Computed values

bare (0001) face of ruthenium, reaction RuO4 → RuO4* (between the inhibitors) at a full inhibitor layer of butanoic acid (bound by nPrCOOH → C4H7O2* + ½ H2; 6.3 per nm²), 1.57 nm² cell by optB88-vdW//r2SCAN+rVV10 (remark: not checked against measurements; the inhibitors move aside, over an unknown barrier; the top may be a constrained point on the way into the layer) → transition-state energy relative to the separated reactants 1.72 eV
a-Si3N4 with an areal density of 4.3 per nm² for NH2 and 4.3 per nm² for NH, reaction N-[C6H12BO2]* + Hf(NMe2)4 → N-Hf(NMe2)3* + [C6H12BO2]NMe2 (Hf(NMe2)4 = tetrakis(dimethylamido)hafnium) at a full inhibitor layer of pinacolborane (bound by HBpin + H* → BC6H12O2* + H2; 1.7 per nm²), less one molecule per cell,, 1.16 nm² cell by HSE06-D3(BJ)//r2SCAN+rVV10 (remark: not checked against measurements; its edge-sharing tetrahedra may be unusually reactive; one patch of a glass that a learned potential made; the slab has a lower form) → transition-state energy relative to the separated reactants 1.22 eV, reaction energy from the separated reactants to the adsorbed products 0.42 eV, reaction energy between isolated reactants and isolated products -0.72 eV
amorphous HfO2 with 6.7 OH per nm², reaction Hf(NMe2)4 → HfC8H24N4(H)* (in which the surface's O-H bond parts, with what it took from the surface in brackets; Hf(NMe2)4 = tetrakis(dimethylamido)hafnium) at a full inhibitor layer of hexanethiol (bound by HexSH + OH* → C6H13S* + H2O; 4.2 per nm²), less one molecule per cell,, 1.19 nm² cell, gas at 10 Pa by transition-state theory on rev-vdW-DF2//r2SCAN+rVV10 (remark: not checked against measurements; from a constrained structure, not a true saddle; one patch of a glass that a learned potential made; the reference layer relaxed to a lower form; the top may be a constrained point on the way into the layer; with estimated vibrations) → log10 of the first-order rate constant for reaction of the adsorbed species, in s⁻¹, at 250 °C 7.2, log10 of the rate constant of the reverse reaction in s⁻¹ at 250 °C 12.0
bare (110) face of tungsten, tris(cyclopentadienyl)lanthanum adsorbed on a full inhibitor layer of (dimethylamino)trimethylsilane (bound by SiMe3(NMe2) → SiC5H14N* + ½ H2; 2.0 per nm²), less one molecule per cell,, 1.48 nm² cell by r2SCAN+rVV10 (remark: not checked against measurements) → adsorption energy for molecular (undissociated) adsorption, negative if favourable -2.57 eV
amorphous Al2O3 with 7.2 OH per nm², reaction acetone → acetone* (bound by its C and its O, with one of the surface's OH pulled off it and onto the C in the product's settled form), 1.11 nm² cell by optB88-vdW//r2SCAN+rVV10 (remark: r2SCAN+rVV10 missed its lab check on barriers; a lower path may exist; one patch of a glass that a learned potential made; the slab has a lower form) → transition-state energy relative to the separated reactants -0.02 eV
bare TiN(100), tris(acetylacetonato)rhodium adsorbed, 1.78 nm² cell by optB88-vdW//r2SCAN+rVV10 (remark: not checked against measurements; crowded by its periodic images; the adsorbed molecule has a nearly broken bond) → adsorption energy for molecular (undissociated) adsorption, negative if favourable -4.28 eV
disordered RuO2/Ru(0001) with 3.8 OH nm⁻², a stand-in for ruthenium's native oxide, reaction C2H3O2* → C2H3O* + O* at a full inhibitor layer of acetic acid (bound by AcOH + OH* → C2H3O2* + H2O; 3.8 per nm²), 1.57 nm² cell by transition-state theory on rev-vdW-DF2//r2SCAN+rVV10 (remark: r2SCAN+rVV10 missed its lab check on layers' densities and losses; a lower path may exist; faster ways of decomposing weren't searched; its electronic state is in doubt; one patch of a glass that a learned potential made; the loss may only thin the layer; the product can fall back, so it assumes a further step that takes 1 s; the products may lie far above their lowest places; with estimated vibrations) → log10 of the net rate per site in s⁻¹ at 150 °C, ignoring competing reactions -16.9, log10 of the net rate per site in s⁻¹ at 250 °C, ignoring competing reactions -13.6, log10 of the net rate per site in s⁻¹ at 350 °C, ignoring competing reactions -11.4, log10 of the net rate per site in s⁻¹ at 450 °C, ignoring competing reactions -9.8
bare (110) face of copper, reaction Hf(NMe2)4 → C8H23HfN4* + H* (by C-H scission; Hf(NMe2)4 = tetrakis(dimethylamido)hafnium) at a full inhibitor layer of aniline (bound by aniline → C6H6N* + ½ H2; 3.7 per nm²), 1.08 nm² cell, gas at 10 Pa by transition-state theory on r2SCAN+rVV10 (remark: not checked against measurements; with estimated vibrations) → E_a(from adsorbed state, 250 °C) in the Arrhenius rate law 1.17 eV, log10 of the attempt frequency for reaction from the adsorbed state in s⁻¹ at 250 °C 9.9, log10 of the first-order rate constant for reaction of the adsorbed species, in s⁻¹, at 250 °C -1.4, log10 of the rate constant of the reverse reaction in s⁻¹ at 250 °C 9.2, log10 of the reactive uptake coefficient at 250 °C -14.0
methylated amorphous SiO2 (a model of SiOCH), with 2.8 Si-CH3 and 1.4 OH per nm², reaction [C7H17NO2Si]H* + Ru(EtCp)2 → [C7H17NO2Si]Ru(EtCp)* + EtCpH (Ru(EtCp)2 = bis(ethylcyclopentadienyl)ruthenium) at a full inhibitor layer of (3-aminopropyl)triethoxysilane (bound by APTES + H* → SiC7H18NO2* + C2H6O; 0.7 per nm²), 1.45 nm² cell, gas at 10 Pa by transition-state theory on rev-vdW-DF2//r2SCAN+rVV10 (remark: not checked against measurements; an unconfirmed saddle; one patch of a glass that a learned potential made; the slab may have a lower form; with estimated vibrations) → E_a(from adsorbed state, 250 °C) in the Arrhenius rate law 1.98 eV, log10 of the first-order rate constant for reaction of the adsorbed species, in s⁻¹, at 250 °C -5.9, log10 of the reactive uptake coefficient at 250 °C -20.5
bare (110) face of molybdenum, reaction MoF6 → MoF5* + F* at a full inhibitor layer of butylphosphonic acid (bound by BuPO3H2 → PC4H10O3* + ½ H2; 5.9 per nm²), 1.54 nm² cell by r2SCAN+rVV10 (remark: not checked against measurements; a structure isn't fully relaxed; from a constrained structure, not a true saddle; its electronic state is in doubt; the inhibitors move aside, over an unknown barrier) → transition-state energy relative to the separated reactants 3.97 eV, shift of the transition-state energy by the inhibitor, inhibited less uninhibited surface, each at its best site 7.35 eV
amorphous TiO2 with 4.1 OH per nm², functionalized through O-H* + Ru(cymene)(chd) → O-Ru(cymene)(chd·H)*, chd = cyclohexadiene, reaction Ru(cymene)(chd·H)* + H2 → RuH(cymene)(chd·H)* + H* (with that H on an atom that held the fragment, and then RuC16H24 leaves to the gas), 1.46 nm² cell by r2SCAN+rVV10 (remark: not checked against measurements; one patch of a glass that a learned potential made) → reaction energy from the separated reactants to the adsorbed products 0.05 eV, reaction energy between isolated reactants and isolated products 1.52 eV, byproduct desorption energy, E_des 1.48 eV
wurtzite CoO(0001) with 5.7 bridging OH per nm² (a model of cobalt's native oxide), reaction C3H9OSi* + H2O → C3H10OSi + OH* at a full inhibitor layer of (dimethylamino)trimethylsilane (bound by SiMe3(NMe2) + H* → SiC3H9* + C2H7N; 2.8 per nm²), 1.40 nm² cell, gas at 10 Pa by transition-state theory on rev-vdW-DF2//r2SCAN+rVV10 (remark: r2SCAN+rVV10 missed its lab check on layers' densities and losses; this method nearly closes the oxide's gap) → Arrhenius activation energy of the gaseous product's desorption step, 250 °C 0.77 eV, log10(k_des/s⁻¹) of the gaseous product at 250 °C 11.3